DFT results

[PET-OMAD-S (machine-learned potential)] SnPd3Te2Se6 (P1): formation energy from the elements = -0.32 eV atom⁻¹
[GGA-PBEsol] NbAg3S3Se (#160): formation energy from the elements = -0.46 eV atom⁻¹
[GGA-PBEsol] B6PN3Sb2 (#156): formation energy from the elements = 0.20 eV atom⁻¹
[LDA] Ga3NiSc3Ge2 (#189): formation energy from the elements = -0.77 eV atom⁻¹
[LDA] PdNi2Ti (#123) (remark: doubtful: it includes the strain energy of another functional's geometry): formation energy from the elements = -0.53 eV atom⁻¹
[HSE06] NiV (#123): formation energy from the elements = -0.11 eV atom⁻¹
[mBEEF] Pb2ZnMgP4O16 (#12) (remark: doubtful: it includes the strain energy of another functional's geometry): formation energy from the elements = -2.15 eV atom⁻¹
[GGA-PBEsol] ordered CoGa0.75Al0.25 (#166): formation energy from the elements = -0.41 eV atom⁻¹
[r²SCAN+D3(BJ)] CI3F3Si (#12): formation energy from the elements = -1.21 eV atom⁻¹
[HSE06] NbBaP2 (#166): formation energy from the elements = -0.88 eV atom⁻¹
[LDA] stillwellite-type BaBPO5: formation energy from the elements = -3.08 eV atom⁻¹
[HSE06] PdK2 (#191): formation energy from the elements = 0.17 eV atom⁻¹
[GGA-PBEsol] AuNiZr2 (#26): formation energy from the elements = -0.49 eV atom⁻¹
[r²SCAN] Ni3CoFe6 (#99) (remark: doubtful: it includes the strain energy of another functional's geometry): formation energy from the elements = -0.03 eV atom⁻¹
[HSE06] ScTiPbN (P-6m2) (remark: doubtful: it includes the strain energy of another functional's geometry): formation energy from the elements = -1.11 eV atom⁻¹
[r²SCAN] Al2InB2Sb4P (#44): formation energy from the elements = 0.03 eV atom⁻¹
[SevenNet-l3i5 (machine-learned potential)] FeNi (#166): formation energy from the elements = -0.04 eV atom⁻¹
[HSE06] CoVTa5Sb (#25) (remark: doubtful): formation energy from the elements = -0.07 eV atom⁻¹
[HSE06] Ni2CaSb2 (#129) (remark: doubtful: it includes the strain energy of another functional's geometry): formation energy from the elements = -0.58 eV atom⁻¹
[GGA-PBEsol] V2MoN (#129): formation energy from the elements = -0.43 eV atom⁻¹
[r²SCAN] PtIr (#166): formation energy from the elements = 0.09 eV atom⁻¹
[OFR2] CdIn2Te2 (#11) (remark: doubtful: it includes the strain energy of another functional's geometry): formation energy from the elements = -0.22 eV atom⁻¹
[MACE-MPA-0 (machine-learned potential)] Ga7NP6 (#160): formation energy from the elements = -0.35 eV atom⁻¹
[rVV10] Nb2TaHfS8 (#12): formation energy from the elements = -1.27 eV atom⁻¹
[GGA-PBEsol] GaRuO4 (#14) (remark: doubtful): formation energy from the elements = -1.38 eV atom⁻¹
[r²SCAN] Pd7Ge4 (#44): formation energy from the elements = -0.45 eV atom⁻¹
[MACE-MPA-0 (machine-learned potential)] MnCrMo2 (#225): formation energy from the elements = 0.07 eV atom⁻¹
[SevenNet-0+D3(BJ) (machine-learned potential)] C7H7ClO4 (#2): formation energy from the elements = -0.60 eV atom⁻¹
[r²SCAN+SOC] TaNb6WC4 (P3m1) (remark: doubtful: it includes the strain energy of another functional's geometry): formation energy from the elements = -0.57 eV atom⁻¹
[r²SCAN+SOC] PbIr2 (#62): formation energy from the elements = 0.55 eV atom⁻¹
[SevenNet-0 (machine-learned potential)] LiNi2 (Fd-3m): formation energy from the elements = -0.04 eV atom⁻¹
[r²SCAN] UNiP2 (P4/nmm) (remark: doubtful): formation energy from the elements = -0.93 eV atom⁻¹